Simulation summary

When ordered Zr0.75Ti0.25N (space group R-3m, No. 166) is calculated with r2SCAN, the G is 164 GPa and the E is 408 GPa. We ran HSE06+D3 on c-boron monophosphide and found that its net magnetization is 0.00 μ_B/atom. When VSiB (space group Cmcm, No. 63) (spin-orbit: if heavy) is calculated with r2SCAN, the r2SCAN square-wire resistivity ρ (w = 8 nm, T = 300 K, any SOC correction included) is 25.3 μΩ·cm. When Mg3Sb2 (trimagnesium diantimonide) (space group P-3m1, No. 164) (temperature: 900, bands: hse06, carriers: holes, doping: 19) is calculated with strained cells' stresses (r2SCAN), the P-wave modulus M as provided to AMSET is 72 GPa.